Calculated properties

cubic RuSi (Pm$\bar{3}$m), H interstitial migration, no tunneling / RPBE + harmonic transition-state theory on rescaled r2SCAN geometries and vibrations (remark: not checked against measurements; rough, as the barrier is comparable to kT; most of the impurity would be trapped at vacancies, so a measured diffusivity would be lower) / log₁₀ D (D in m²/s) at 100 °C -8.4 / log₁₀ D (D in m²/s) at 400 °C -7.6 / log₁₀ D (D in m²/s) at 800 °C -7.3 / activation energy for diffusion from the Arrhenius slope at 400 °C 0.12 eV / log10 of the diffusion pre-exponential factor D$_0$ (m²/s) at 400 °C -6.8
tetragonal TiAl (P4/mmm), C interstitial migration, in the fastest direction, within the (001) plane / PBEsol + harmonic transition-state theory on rescaled r2SCAN geometries and vibrations (remark: not checked against measurements; run without spin, though r2SCAN would give the crystal moments; reaching this path from the most stable site may cost more) / log₁₀ D (D in m²/s) at 100 °C -39.6 / log₁₀ D (D in m²/s) at 400 °C -24.5 / log₁₀ D (D in m²/s) at 800 °C -17.3 / activation energy for diffusion from the Arrhenius slope at 400 °C 2.53 eV / log10 of the diffusion pre-exponential factor D$_0$ (m²/s) at 400 °C -5.5